First-principles data

YPSe3 (P-1, triclinic) / r²SCAN+rVV10 / net spin moment 0.00 μB/atom
Ta2BC (Cmcm, orthorhombic) / r²SCAN / net spin moment 0.00 μB/atom
ordered Mg0.5Cd0.5Se (I-42d, tetragonal) / HSE06 / net spin moment 0.00 μB/atom
LaW2N3 (I-4m2) / r²SCAN / net spin moment 0.00 μB/atom
Sc4N (R-3m, rhombohedral) / r²SCAN (remark: the magnetic order is undecided) / net spin moment 0.34 μB/atom
FeIn2Se4 (I-42m, tetragonal) / r²SCAN+rVV10 / net spin moment 0.00 μB/atom
KNdF4 (Pnma, orthorhombic) / r²SCAN0 (remark: 4f moments left out) / net spin moment 0.00 μB/atom
CaZnSnN2 (Pbca, orthorhombic) / r²SCAN / net spin moment 0.00 μB/atom
Fe2Co2B (Pmmn, orthorhombic) / r²SCAN (remark: the magnetic order is undecided) / net spin moment 1.53 μB/atom
ScSbF6 (P21) / r²SCAN+rVV10 / net spin moment 0.00 μB/atom
MoNi2ZnP3 (P3, trigonal) / r²SCAN+rVV10 / net spin moment 0.00 μB/atom
Ca2HfRuO6 (Cc, monoclinic) / r²SCAN / net spin moment 0.20 μB/atom
CaAs2Se4 (Pc, monoclinic) / r²SCAN / net spin moment 0.00 μB/atom
In3WO6 (P-1, triclinic) / r²SCAN+U / net spin moment 0.00 μB/atom
TiNb2O5 (P63/mmc) / r²SCAN+U / net spin moment 0.00 μB/atom
ordered Hg0.5Zn0.5I (I-4m2, tetragonal) / r²SCAN / net spin moment 0.00 μB/atom